Calculated properties

When BaAg2ZrF8 (P2/m, no. 10) is calculated with r²SCAN shifted to the HSE06 gap, the direct optical absorption onset E_onset at 1 μm⁻¹ is 5.44 eV, the calculated onset energy in excess of the band gap Eg is 1.02 eV, the direct optical absorption onset E_onset at 10 μm⁻¹ is 6.35 eV, the α at 589 nm (direct transitions only) is 0.00 per μm and the ideal solar cell efficiency for a 0.5 μm thick absorber with direct absorption only is 0.0 %. We ran r²SCAN shifted to the HSE06 gap on RbRh(SO4)2 (C2/m) and found that its direct optical absorption onset E_onset at 1 μm⁻¹ is 3.89 eV, its calculated onset energy in excess of the band gap Eg is 0.45 eV, its direct optical absorption onset E_onset at 10 μm⁻¹ is 5.13 eV, its α at 589 nm (direct transitions only) is 0.00 per μm and its ideal solar cell efficiency for a 0.5 μm thick absorber with direct absorption only is 0.1 %. We ran r²SCAN+U shifted to the HSE06 gap on CaZnMn(AsO4)2(OH)·H2O (P1, no. 1) and found that its direct optical absorption onset E_onset at 1 μm⁻¹ is 3.56 eV, its calculated onset energy in excess of the band gap Eg is 0.08 eV, its direct optical absorption onset E_onset at 10 μm⁻¹ is 4.82 eV, its α at 589 nm (direct transitions only) is 0.00 per μm and its ideal solar cell efficiency for a 0.5 μm thick absorber with direct absorption only is 0.2 %. We ran r²SCAN+U shifted to the HSE06 gap on RbV(SO4)2 (P-3, no. 147) and found that its direct optical absorption onset E_onset at 1 μm⁻¹ is 3.48 eV, its calculated onset energy in excess of the band gap Eg is 0.21 eV, its direct optical absorption onset E_onset at 10 μm⁻¹ is 5.06 eV, its α at 589 nm (direct transitions only) is 0.00 per μm and its ideal solar cell efficiency for a 0.5 μm thick absorber with direct absorption only is 0.9 %. When C6H9F6NdO9 (P-1, no. 2) is calculated with r²SCAN+rVV10 shifted to the HSE06 gap (remark: 4f levels left out), the direct optical absorption onset E_onset at 1 μm⁻¹ is 6.60 eV, the calculated onset energy in excess of the band gap Eg is 0.19 eV, the direct optical absorption onset E_onset at 10 μm⁻¹ is 7.27 eV, the α at 589 nm (direct transitions only) is 0.00 per μm and the ideal solar cell efficiency for a 0.5 μm thick absorber with direct absorption only is 0.0 %. We ran r²SCAN shifted to the HSE06 gap on Na4BeH6 (Cc, no. 9) and found that its direct optical absorption onset E_onset at 1 μm⁻¹ is 5.52 eV, its calculated onset energy in excess of the band gap Eg is 0.13 eV, its direct optical absorption onset E_onset at 10 μm⁻¹ is 5.66 eV, its α at 589 nm (direct transitions only) is 0.00 per μm and its ideal solar cell efficiency for a 0.5 μm thick absorber with direct absorption only is 0.0 %. When NaLa3SiS7 (P6_3, no. 173) is calculated with r²SCAN shifted to the HSE06 gap, the direct optical absorption onset E_onset at 1 μm⁻¹ is 3.50 eV, the calculated onset energy in excess of the band gap Eg is 0.57 eV, the direct optical absorption onset E_onset at 10 μm⁻¹ is 3.78 eV, the α at 589 nm (direct transitions only) is 0.00 per μm and the ideal solar cell efficiency for a 0.5 μm thick absorber with direct absorption only is 1.9 %. We ran r²SCAN+rVV10 shifted to the HSE06 gap on TlH2SCl (Pmma, no. 51) and found that its direct optical absorption onset E_onset at 1 μm⁻¹ is 3.71 eV, its calculated onset energy in excess of the band gap Eg is 0.09 eV, its direct optical absorption onset E_onset at 10 μm⁻¹ is 4.48 eV, its α at 589 nm (direct transitions only) is 0.00 per μm and its ideal solar cell efficiency for a 0.5 μm thick absorber with direct absorption only is 0.5 %.